Computed values

ScNiRhIn (F4̄3m, cubic) by r2SCAN meta-GGA -> cell volume per atom 15.9 A^3/atom